DFT results

With DFT-r2SCAN, we obtain for a Ga atom (bonded to 4 O; 4.00 Å from the defect) at interstitial H (charge +1; as a hydroxyl; nearest metals Ga at 2.5 Å, Zn at 2.6 Å, Ga at 3.2 Å, Zn at 3.3 Å and Ga at 3.3 Å) in non-crystalline Ga-Zn oxide of metal composition Ga:Zn = 2:1 (remark: such values missed their lab check; a learned potential made the glass; includes a lasting rearrangement of the glass; the sign means little, as η is near 1) a ⁷¹Ga quadrupole coupling constant (C_Q) of -6.2 MHz and a η_Q of 0.99.

With r2SCAN+rVV10//rev-vdW-DF2, we obtain for the reaction Al(CH3)2Cl* → Al(CH3)2* + Cl* on Al-terminated RuAl(100) precovered with 1.9 dmbd per nm² (1.61 nm² cell, dmbd: 2,3-dimethylbutadiene) (remark: the same calculation in rev-vdW-DF2 missed its lab check on clean surfaces' barriers; the barrier may be too high, as the path starts above the reactants' lowest state; the saddle has no imaginary mode on a rigid slab) an activation barrier relative to the adsorbed reactant of 0.91 eV and an E_TS relative to the gas-phase reactant of -0.90 eV.

With DFT-r2SCAN, we obtain for the Va_O–Al_Ga center in beta-Ga2O3 (space group No. 12) (on the O site with 3 Ga neighbours at a mean 1.91 Å and the Ga site with 6 O neighbours at a mean 2.00 Å, net spin 1 μB at charge +1 and 0 μB at charge 0, in a metastable form at charge 0) (remark: one charge is never the lowest (negative U); the pair isn't bound at some charges; such barriers missed their lab check, and real ones can be far lower) an electron capture barrier E_b (classical, CCD, initial charge state q = +1) of 0.00 eV and a Marcus-theory energy barrier to electron capture, initial charge +1 of 0.01 eV.

With optB88-vdW//rev-vdW-DF2, we obtain for the atomic-I-covered Al-terminated D023-ZrAl3(110) surface (1.47 nm² cell) (remark: not checked against measurements; the surface itself rearranges) an average formation energy per adsorbate with respect to I2 gas, 6.1 adsorbates/nm² of -1.67 eV and an average formation energy per adsorbate with respect to I2 gas, 6.8 adsorbates/nm² of -1.56 eV.